| Formula | Symmetry | Method | E_f [eV per atom] |
|---|---|---|---|
| Ge3MoN3 | P-3m1 | DFT-r2SCAN | -0.17 |
| monoclinic RuCa3O5 | P21 | DFT-r2SCAN | -2.53 |
| rhombohedral Cr2La2B3 | R-3m | DFT-r2SCAN | -0.25 |
| cubic Si3As4 | P-43m | DFT-r2SCAN | -0.05 |
| orthorhombic TcWCsO5F | Imma | r2SCAN+U | -2.20 |
| triclinic TaLaSr2O6 | P1 | DFT-r2SCAN | -3.37 |
| Mn3B | P21/m | DFT-r2SCAN | -0.05 |
| monoclinic ordered AgTe0.5S1.5 | Cc | r2SCAN+rVV10 | -0.09 |
| orthorhombic Cr2Mg2S5 | Cmc21 | r2SCAN+rVV10 | -1.33 |
| monoclinic FeNiLa2O6 | P21/c | r2SCAN+U | -2.65 |
| monoclinic Ir2TiO7 | P21/c | r2SCAN+rVV10 | -1.53 |
| triclinic Cu2MnP2O8 | P-1 | r2SCAN+U | -1.93 |
| orthorhombic NiSHBr | Pmn21 | r2SCAN+rVV10 | -0.46 |
| orthorhombic VCu4O4 | Cmcm | r2SCAN+U | -1.14 |
| tetragonal RuSbO4 | I41md | DFT-r2SCAN | -1.35 |
| trigonal ScPtTmO5 | P3m1 | DFT-r2SCAN | -2.62 |